Calculated properties

At the r2SCAN+rVV10 level, orthorhombic C4H2BrIN2 in Pnma, #62 shows an enthalpy of formation of 0.17 eV atom⁻¹. According to r2SCAN+rVV10, tetragonal Cs3Ca2At2Cl5 in I4/mmm, #139 has an enthalpy of formation of -2.37 eV atom⁻¹. At the r2SCAN level, monoclinic CaNi2Sn2 in C2/m, #12 shows an enthalpy of formation of -0.39 eV atom⁻¹. According to r2SCAN+U+rVV10, monoclinic FeUBr6 in C2/m, #12 has an enthalpy of formation of -1.27 eV atom⁻¹. At the r2SCAN+rVV10 level, rhombohedral La2AsS in R-3m, #166 shows an enthalpy of formation of -2.18 eV atom⁻¹. At the r2SCAN level, monoclinic AgPaSiO5 in C2/c, #15 shows an enthalpy of formation of -2.81 eV atom⁻¹. At the r2SCAN level, orthorhombic Nd(SeO3)Cl in Pnma, #62 shows an enthalpy of formation of -2.19 eV atom⁻¹. At the r2SCAN level, triclinic RhNb3S6 in P-1, #2 shows an enthalpy of formation of -1.10 eV atom⁻¹. According to r2SCAN+rVV10, KCa2YBr8 in P2/m has an enthalpy of formation of -2.16 eV atom⁻¹. At the r2SCAN level, orthorhombic Au4Sn5Bi in Immm, #71 shows an enthalpy of formation of -0.01 eV atom⁻¹. At the r2SCAN+rVV10 level, orthorhombic TeSe2 in Cmmm, #65 shows an enthalpy of formation of 0.08 eV atom⁻¹. At the r2SCAN level, monoclinic Ca6Rh2N in P21/c, #14 shows an enthalpy of formation of -0.49 eV atom⁻¹. At the r2SCAN level, tetragonal Mn3Pd12As in P4/mmm, #123 shows an enthalpy of formation of -0.33 eV atom⁻¹. According to r2SCAN, Mg3Ir2Si3 in Pnma has an enthalpy of formation of -0.54 eV atom⁻¹. According to r2SCAN+rVV10, Rb3PrTb2Te6 in C2/m has an enthalpy of formation of -1.66 eV atom⁻¹. At the r2SCAN+rVV10 level, CsTlTiCl6 in P312 shows an enthalpy of formation of -1.84 eV atom⁻¹. According to r2SCAN+U, tetragonal Ba2LaCu2NbO8 in I4/mcm, #140 has an enthalpy of formation of -2.68 eV atom⁻¹. At the r2SCAN level, tetragonal NbFeRhIr in I-4m2, #119 shows an enthalpy of formation of -0.43 eV atom⁻¹. At the r2SCAN+U level, hexagonal BaM in P63/mmc, #194 shows an enthalpy of formation of -1.81 eV atom⁻¹. At the r2SCAN level, monoclinic Ca3Au2Sn4 in C2/m, #12 shows an enthalpy of formation of -0.63 eV atom⁻¹. At the r2SCAN level, monoclinic iridium monosilicide in P21/c, #14 shows an enthalpy of formation of -0.68 eV atom⁻¹. Measurements on IrSi (Pnma) find a formation enthalpy of -133.89 kJ/mol. According to r2SCAN, Ag6Au5Bi in Cmmm has an enthalpy of formation of -0.02 eV atom⁻¹. According to r2SCAN, rhombohedral Ca3Pd8Ag in R3m, #160 has an enthalpy of formation of -0.57 eV atom⁻¹. At the r2SCAN level, Sr3Pt2P4 in C2/m shows an enthalpy of formation of -1.15 eV atom⁻¹. At the r2SCAN level, rhombohedral Pt2ZnGa4 in R-3m, #166 shows an enthalpy of formation of -0.48 eV atom⁻¹. At the r2SCAN level, tetragonal Sr2Pd3ZnSi4 in P-4m2, #115 shows an enthalpy of formation of -0.64 eV atom⁻¹. At the r2SCAN+U level, SrMnSi4O10 in P4/ncc shows an enthalpy of formation of -3.04 eV atom⁻¹. At the r2SCAN level, rhombohedral MgZn12Ga6 in R-3, #148 shows an enthalpy of formation of 0.06 eV atom⁻¹. At the r2SCAN+rVV10 level, orthorhombic Cs4KH3F2 in Immm, #71 shows an enthalpy of formation of -1.33 eV atom⁻¹. According to r2SCAN, monoclinic KC2O2N7 in P21/c, #14 has an enthalpy of formation of 0.02 eV atom⁻¹. According to r2SCAN, La2ZnSi in Imm2 has an enthalpy of formation of -0.54 eV atom⁻¹. According to r2SCAN, orthorhombic V12Sn3Sb in Pmmm, #47 has an enthalpy of formation of -0.16 eV atom⁻¹.